First-principles data

Formula	Space group	System	Theory	Remark	Result
amorphous oxide with a metal composition of In:Ga:Zn = 2:1:3	-	O atom (bonded to 2 In and 1 Zn; 3.32 Å from the defect) at an O vacancy holding one H (charge +1; as H on metal; the missing O was bonded to 2 In and 2 Zn; nearest metals Zn at 2.0 Å, In at 2.1 Å, In at 2.4 Å, Zn at 2.5 Å and Zn at 3.5 Å)	r2SCAN	such values missed their lab check; a learned potential made the glass	C_Q(¹⁷O) 5.26 MHz; EFG asymmetry parameter η 0.55
α-AlF3(01-12) with one added AlF3 unit	-	added Al atom (originally bonded to 5 F) carrying 1 en (en = ethylenediamine), 1.92 nm² cell	r2SCAN+rVV10	-	Al Bader charge 2.60 e; total Bader charge on the ligands 0.10 e; outward displacement of the Al atom 0.63 angstrom; shortest aluminum–surface bond length 1.79 angstrom; number of remaining Al–surface bonds 2
W monomer on Mo(110) with a quarter of the first-layer atoms replaced by Ir	-	-	transition-state theory on PBEsol with r2SCAN+rVV10's prefactor	not checked against measurements; the added element's arrangement is assumed	adatom hop rate per path along the easy diffusion direction at 25 °C 1.6e-11 s⁻¹; adatom hop rate per path along the easy diffusion direction at 100 °C 7.5e-07 s⁻¹; adatom hop rate per path along the easy diffusion direction at 250 °C 0.16 s⁻¹; adatom hop rate per path along the easy diffusion direction at 400 °C 140 s⁻¹
ordered AlSb0.125As0.875	F-43m, No. 216	gold substituting for aluminum, an ordered alloy, on the 16e site with 3 As + 1 Sb neighbours at a mean 2.49 Å	r2SCAN with HSE06 band edges	a further charge may be stable	most positive thermodynamically stable charge state 0.00 e
ditungsten nitride (W2N)	I4_1/amd, No. 141	free-standing 0.8 nm diameter [100] nanowire, 18 atoms per repeat, as W12N6	RPBE on rescaled r2SCAN geometries	not checked against measurements; partly reconstructed from the ideal cut	excess energy with respect to bulk at 0 K 0.739 eV per atom; excess energy per unit nominal surface area at 0 K 1.93 J/m2
AlN	P63mc	S on N's site at the threading mixed (a+c) dislocation, Burgers vector 1/3⟨11-23⟩, line along [0001], glide plane (1-100), lowest core structure found, one defect per 10.0 Å of line	r2SCAN	-	nearest-neighbor distance of S at the dislocation core, charge state 0 2.28 angstrom; Löwdin charge on S at the dislocation core in charge state 0 -0.29 e; distance r from the core center, most stable site, charge state 0 3.7 angstrom; percentage excess in Voronoi volume, in the pristine core, at its preferred site in charge state 0 17.2 %
reaction Ni(iPr-amd)2* → Ni(iPr-amd)* + iPr-amd* on Al/Ni-terminated NiAl(110) precovered with 2.4 CH3 per nm²	-	1.64 nm² cell, iPr-amd: N,N'-diisopropylacetamidinate	rev-vdW-DF2	this method missed its lab check on clean surfaces' barriers; any barrier to entering the layer is left out; only an estimate, as no saddle converged	Ea,app (from the gas-phase reactant) -1.80 eV
amorphous oxide with a metal composition of In:Ga:Zn = 5:1:3	-	O atom (bonded to 2 In and 2 Zn; 3.22 Å from the defect) at an O vacancy with one H 3.8 Å away (charge -1; as H on metal; the missing O was bonded to 1 Ga and 2 Zn; the metals nearest to the vacant site are In at 1.6 Å, In at 1.8 Å, Zn at 1.9 Å, Zn at 3.5 Å and In at 3.6 Å)	r2SCAN	not checked against measurements; a learned potential made the glass; it may ionize in a larger cell; metals trap two of the electrons, and in HSE06 such forms are almost never as stable as charge +1; without the cell's charged background, about 0.2 eV higher per unit of positive charge; with the core hole its sign may differ	initial-state O 1s core-level binding energy shift relative to the O average in the defect-free film 0.25 eV; initial-state O 1s core-level binding energy shift relative to the same atom in the defect-free structure 0.00 eV
non-crystalline In-Ga oxide of metal composition In:Ga = 1:2	-	48 Ga atoms, defect-free, quenched sample 8	r2SCAN with semicore states	such values missed their lab check; a learned potential made the glass	mean absolute ⁷¹Ga quadrupolar coupling constant C_Q over all sites 18.3 MHz; mean absolute ⁷¹Ga quadrupolar coupling constant C_Q over the 31 sites coordinated by 4 O atoms 17.6 MHz; mean absolute ⁷¹Ga quadrupolar coupling constant C_Q over the 15 sites coordinated by 5 O atoms 20.4 MHz
CH3N(CH2)CH3(ads) → CH3N(CH2)CH2(ads) + H(ads) on Al/Cu-terminated θ-CuAl2(101)	-	-	harmonic transition-state theory on RPBE//rev-vdW-DF2	-	log10 of the forward rate coefficient in s⁻¹ at 200 °C 5.2; log10 of the forward rate coefficient in s⁻¹ at 300 °C 6.8; log10 of the forward rate coefficient in s⁻¹ at 400 °C 7.9; log10 of the reverse rate coefficient in s⁻¹ per surface site at 300 °C, for unit coverages of the reacting species 10.5
gaseous WCl4(OtBu)	-	name: (tert-butoxo)tetrachlorotungsten	ωB97M-V//ωB97X-D3(BJ)	not checked against measurements	adiabatic ionization energy 7.99 eV
clean nickel (111) surface	-	ordered monolayer of the phosphonic acid C12H11O3P (R-PO(OH)2 → RPO3H* + ½ H2, R = biphenyl-4-yl), 3.85 molecules per nm², 2 per cell	optB88-vdW on rev-vdW-DF2 geometries	not checked against measurements; noisy by about 0.05 eV	work function of the surface without the monolayer 5.39 eV
tungsten (W)	Im-3m, No. 229	Ir on W's site at the 1/2⟨111⟩ 71° mixed dislocation, Burgers vector 1/2⟨111⟩, line along ⟨111⟩, glide plane (110), one defect per 8.2 Å of line	RPBE on PBEsol geometries	the same calculation in r2SCAN missed its lab check	defect–dislocation binding energy, positive for attraction 1.22 eV
amorphous oxide with a metal composition of In:Ga:Zn = 4:2:3	-	O atom (neighbours Ga at 2.04 Å (which has 5 O), Zn at 2.06 Å (4 O), In at 2.11 Å (4 O), In at 2.26 Å (6 O); 2.77 Å from the defect) at an O vacancy (charge +2; the missing O was bonded to 1 In, 1 Ga and 1 Zn; nearest metals In at 2.3 Å, Zn at 2.7 Å, Zn at 2.7 Å, Ga at 3.2 Å and Ga at 3.4 Å), 1 eV broadening, energy scale calibrated to ZnO's measured peak	r2SCAN with half a core hole	not checked against measurements; a learned potential made the glass; includes a lasting rearrangement of the glass	peak absorption cross section at the oxygen K edge (1st peak out of 3) 1.04 Mb; O K-edge absorption cross section at the 2nd of 3 peaks 0.95 Mb; absolute height of the 3rd of 3 oxygen K-edge absorption peaks 0.61 Mb
water attack on cluster-modeled SiO2 (SiF3-OSiH3) with Si-O bond rupture in aqueous solution	-	6 further explicit waters, in pure water, associative path	ωB97M-V/SMD//B3LYP-D4	this method missed its lab check; no saddle was found, so a constrained structure stands in for it	Gibbs free energy change at 25 °C from the separated reactants to transition state 1 (Si-O bond-forming step) 23.0 kJ/mol; Gibbs free energy at 25 °C of the 3rd activated complex (Si-O bond scission plus 2 hydrogen transfers) minus that of the isolated reactants 26.2 kJ/mol
transition structure for gas-phase silyl-group transfer between IrCl(CO)3 and SiH2Cl2 to form Ir(SiHCl2)(CO)3 and HCl	-	singlet path, step 2 of 2	ωB97X-D3(BJ)	-	H–Cl distance (bond formed in the reaction) 1.48 angstrom; H-Cl MBO (bond formed on reaction) 0.57
ordered Hf0.5Zr0.5O2	Pc, No. 7	aluminum substituting for zirconium next to fluorine substituting for oxygen, polar orthorhombic phase, Hf and Zr in alternate (001) planes, charge -1, spin 1/2, on the O site with 1 Hf and 2 Zr at a mean 2.11 Å, about C1 symmetry, nucleus: F with 1 Al at 1.93 Å, 1 Hf at 2.42 Å and 1 Zr at 2.47 Å, part of the defect, 2.47 Å from the atom with the most spin	DD-PBE0 on HSE06 geometries	-	isotropic ¹⁹F hyperfine coupling constant 152 MHz; ¹⁹F dipolar hyperfine coupling T (A∥ = A_iso + 2T) 22.0 MHz; atomic spin population (Voronoi partitioning) 0.052 electrons
B-niobium pentoxide	C2/c, No. 15	bismuth substituting for niobium	r2SCAN with HSE06 band edges	-	zero-phonon line for hole capture in charge state -2 2.17 eV; reorganization energy for hole capture by the q = -2 defect 0.66 eV; average phonon energy for hole capture in charge state -2 77 meV; HR factor S, lower limit (h⁺ capture, charge state -2) 8.6; classical energy barrier for hole capture by multiphonon emission at charge -2 0.87 eV; PL FWHM (300 K, hole capture, initial charge -2) 0.56 eV
zinc-blende aluminum antimonide	-	niobium substituting for aluminum	r2SCAN+rVV10 with HSE06 band edges	a charge may not be stable; a further charge may be stable	lowest stable charge state q -2 e
amorphous In-Ga-Zn oxide (In:Ga:Zn = 5:1:6)	-	O atom (bonded to 2 In and 1 Zn; 3.33 Å from the defect) at an O vacancy (charge +2; the missing O was bonded to 4 Zn; nearest metals Zn at 2.5 Å, Zn at 2.6 Å, Zn at 2.6 Å, Zn at 2.9 Å and Zn at 3.0 Å)	HSE06 on r2SCAN geometries	such values missed their lab check; a learned potential made the glass	C_Q(¹⁷O) 5.12 MHz
lanthanum- and scandium-doped Pca2_1 ZrO2 with the two dopants on 6.25% and 6.25% of the cation sites respectively and 3.12% of the O sites vacant for charge compensation	-	stress-free, one quasi-random Zr28La2Sc2O62 cell	r2SCAN	not checked against measurements; a more distorted form of the stress-free polar phase is lower	BH 191 GPa; polycrystalline shear modulus in the Hill approximation 87 GPa
non-crystalline In2O3	-	In atom (bonded to 5 O; 2.58 Å from the defect) at interstitial H (charge -1; as a hydroxyl; nearest metals In at 2.5 Å, In at 2.6 Å, In at 2.6 Å, In at 2.7 Å and In at 3.0 Å)	HSE06 on r2SCAN geometries	such values missed their lab check, which had only other elements; a learned potential made the glass; it may ionize in a larger cell; metals trap two of the electrons, and in HSE06 such forms are almost never as stable as charge +1; includes a lasting rearrangement of the glass	nuclear quadrupole interaction constant C_Q(¹¹⁵In) 199 MHz
amorphous In-Ga-Zn oxide (In:Ga:Zn = 3:1:1)	-	O atom (bonded to 2 In and 1 Ga at 1.85 to 2.12 Å), defect-free, quenched sample 7	LAK on r2SCAN geometries	such values missed their lab check; a learned potential made the glass	C_Q(¹⁷O) 3.92 MHz
complex of WH3Br2 with AlH2Br formed when WH2Br3 and AlH3 exchange ligands in the gas phase	-	doublet	ωB97X-D3(BJ)	-	distance between the W and Br atoms whose bond is broken in the reaction 2.76 angstrom; W-Br Mayer bond order (bond broken by the reaction) 0.38; distance between the Al and H atoms whose bond is broken in the reaction 3.42 angstrom; Al-H Mayer bond order (bond broken by the reaction) 0.00; W–H distance (bond formed in the reaction) 1.68 angstrom; W-H MBO (bond formed on reaction) 0.90
non-crystalline InGaZnO4	-	Ga atom (bonded to 4 O; 3.81 Å from the defect) at an O vacancy with one H 3.5 Å away (charge -1; as H on metal; the missing O was bonded to 3 In and 1 Ga; the metals nearest to the vacant site are In at 1.6 Å, In at 1.8 Å, In at 2.2 Å, Zn at 3.5 Å and Ga at 3.6 Å)	LAK on r2SCAN geometries	such values missed their lab check; a learned potential made the glass; metals trap two of the electrons, and in HSE06 such forms are almost never as stable as charge +1; the sign means little, as η is near 1	⁷¹Ga quadrupole coupling C_Q (eQV_zz/h) -15.0 MHz
hydroxylated monoclinic HfO2(-111), with 2.3 terminal OH and 2.3 bridging OH per nm²	-	surface O atom (bonded to 2 Hf, and to C of the adsorbate; 0.9 Å below the adsorbate-free surface's top heavy atom) beside intact adsorbed CH2, coverage 0.76 per nm²	r2SCAN+rVV10	at best metastable, as a reacted form is lower; a bond of the surface opens	minimum O–Hf bond length 2.13 angstrom; largest bond length d(O–Hf) 2.20 angstrom; oxygen–carbon bond distance to the adsorbate 1.48 angstrom
a-Si3N4 with F and NH after structural rearrangement	-	one impact of a neutral 25 eV Ne atom, incident along the normal, on a line that passes 1.77 Å from H 0.7 Å above the top and 1.30 Å from N at the top, slab at 0 K, at the moment of the greatest force on the projectile	RPBE on r2SCAN geometries	not checked against measurements; one trajectory, not a mean; a learned potential made the glass	PE vs. resting slab + distant projectile 13.59 eV
amorphous In-Ga oxide (In:Ga = 1:5)	-	Ga atom (with a share of the trapped electrons; neighbours O at 1.90, 1.91 and 1.92 Å; H at 2.17 Å; nearest metal Ga at 2.38 Å; 1.44 Å from the defect) at an O vacancy holding one H (charge -1; as H on metal; the missing O was bonded to 1 In and 2 Ga; nearest metals Ga at 1.4 Å, Ga at 1.6 Å, In at 2.4 Å, Ga at 2.8 Å and Ga at 3.4 Å)	LAK ΔSCF on r2SCAN geometries	not checked against measurements; a learned potential made the glass; metals trap two of the electrons, and in HSE06 such forms are almost never as stable as charge +1; without the cell's charged background, about 0.2 eV higher per unit of positive charge	Ga 2p binding energy relative to the average for gallium in the defect-free film -0.59 eV
Ge(100)-(2×1), with one H on each dimer atom, after replacing 1.6 H per nm² by Br	-	reaction H(surface) + 1/2 Br2(g) → Br(surface) + 1/2 H2(g), 1.28 nm² cell	RPBE//r2SCAN+rVV10	r2SCAN+rVV10 missed its lab check on metals	average reaction energy from zero to this coverage -1.20 eV
pre-reactive complex in the gas-phase reaction of WBr5 with CH3CH(CH3)OH forming W(CH3CH(CH3)O)Br4 and HBr	-	doublet	ωB97X-D3(BJ)	-	entropy relative to the separated reactants at 298 K and 1 bar -178.1 J/(mol K); total Hirshfeld charge of the reactant 1 fragment -0.23 e; sum of atomic spin populations over the first reactant 1.00
SiH4 adsorbed on Si-terminated IrSi(011) (axes b < a < c) precovered with 8.9 Cl per nm²	-	1.57 nm² cell	r2SCAN+rVV10//rev-vdW-DF2	the same calculation in rev-vdW-DF2 missed its lab check on clean surfaces	adsorption energy (negative values indicate binding) -0.18 eV
wurtzite zinc oxide	-	tin substituting for zinc next to the hydrogen interstitial, in its lowest form at each charge	HSE06	not checked against measurements	V_rel (q = +1, EF = VBM) 14.6 Å3; relaxation volume of the defect with charge +1, electron chemical potential at the CBM 17.2 Å3; rate of change of the formation energy with equibiaxial tensile strain in (001), charge +1, Fermi level at the top of the valence band -178 meV/%; strain derivative of the defect formation energy for uniaxial stress along [100] (tensile strain positive), charge state +1, EF at the VBM, minimum over defect orientations -65 meV/%; maximum strain derivative of the defect formation energy over orientations, uniaxial tension along [100], charge state +1, Fermi level at the VBM -19 meV/%